{"compound": "isolated system of two neutral bromine atoms", "system": "minimum-energy electronic state among those found", "method": "scalar-relativistic r2SCAN", "highest occupied one-electron energy level at an internuclear separation of 1.3 Å [eV]": -4.62, "highest occupied one-electron energy level at an internuclear separation of 1.4 Å [eV]": -4.89, "highest occupied one-electron energy level at an internuclear separation of 1.5 Å [eV]": -5.17, "highest occupied one-electron energy level at an internuclear separation of 1.6 Å [eV]": -5.47, "highest occupied one-electron energy level at an internuclear separation of 1.8 Å [eV]": -6.05, "highest occupied one-electron energy level at an internuclear separation of 2 Å [eV]": -6.55}
{"compound": "otherwise H-covered Si(001)-2×1", "system": "reaction SiH3* + H* → SiH2* + H2(g) (elimination from an adsorbed fragment; the group's H leaves with the other site's H) at the two atoms of one dimer (Ge-SiH3 and Ge-H), 2.36 nm² cell", "method": "r2SCAN+rVV10", "d(H–H) at the TS (bond formed) [Å]": 0.78, "TS bond length of the Si–H bond that is cleaved [Å]": 2.40, "TS bond length of the Ge–H bond that is cleaved [Å]": 2.43, "lower limit of the transition-state imaginary frequency [cm-1]": 263}
{"compound": "2×1-reconstructed silicon (100) surface with each dimer capped by one NH2 and one H, every NH2 at the same end along the row", "system": "reaction N-H* + Si2Cl6 → N-Si(SiCl3)Cl2* + HCl (first ligand exchange; SiCl3 = trichlorosilyl), slab area 1.18 nm² per cell", "method": "transition-state theory on rev-vdW-DF2//r2SCAN+rVV10", "remark": "r2SCAN+rVV10 missed its lab check on barriers; the products lie above the transition state", "log10 of the pseudo-first-order rate constant (s⁻¹) for reaction of a free site with the gas at 1 Torr and 200 °C": 3.4, "log10 of the pseudo-first-order rate constant (s⁻¹) for reaction of a free site with the gas at 1 Torr and 300 °C": 2.5, "log10 of the pseudo-first-order rate constant (s⁻¹) for reaction of a free site with the gas at 1 Torr and 400 °C": 1.8, "log10 of the rate constant (s⁻¹) for reaction from the adsorbed state at 100 °C": 11.2, "log10 of the rate constant (s⁻¹) for reaction from the adsorbed state at 200 °C": 11.5, "log10 of the rate constant (s⁻¹) for reaction from the adsorbed state at 300 °C": 11.7}
{"compound": "free pair of neutral nickel and rhodium atoms", "system": "state: lowest found, energy reference: free atoms", "method": "scalar-relativistic LDA", "remark": "not checked against measurements", "interaction energy at a separation of 1.3 Å [eV]": 22.09, "interaction energy at a separation of 1.4 Å [eV]": 11.45, "interaction energy at a separation of 1.5 Å [eV]": 4.830, "interaction energy at a separation of 1.6 Å [eV]": 0.667, "interaction energy at a separation of 1.8 Å [eV]": -3.232, "interaction energy at a separation of 2 Å [eV]": -4.265}